1. P₄NI in No. 156: DFT-LDA (remark: without LO-TO splitting) highest phonon wavenumber at q = 0 (without LO–TO splitting) 564 1/cm
2. Al₂Cu₃Ni₃ in No. 25: PET-OMat-S (machine-learned potential) (remark: without LO-TO splitting) highest phonon wavenumber at q = 0 (without LO–TO splitting) 334 1/cm